DFT results

According to HSE, vacant As site near the boundary between Al₂O₃ and In₀.₅Ga₀.₅As(110) (9.1 Å into the In0.5Ga0.5As from interface 2, the lower (110) face of In0.5Ga0.5As against Al2O3, at a site bonded to 2 Ga + 2 In) (remark: one site in one model; a metastable level; this method missed its lab check) has an energy of the +3/+2 transition level relative to the valence-band edge of In₀.₅Ga₀.₅As of 0.05 eV, a depth of the (+3/+2) level below the In₀.₅Ga₀.₅As conduction band minimum of 0.47 eV, a Fermi level above the amorphous Al₂O₃ VBM at which charge states +3 and +2 have equal formation energy of 3.42 eV, a (+3/+2) charge transition level below the CBM of amorphous Al₂O₃ of 2.01 eV, an energy of the 0/-1 transition level relative to the valence-band edge of In₀.₅Ga₀.₅As of 0.50 eV and a depth of the (0/-1) level below the In₀.₅Ga₀.₅As conduction band minimum of 0.02 eV.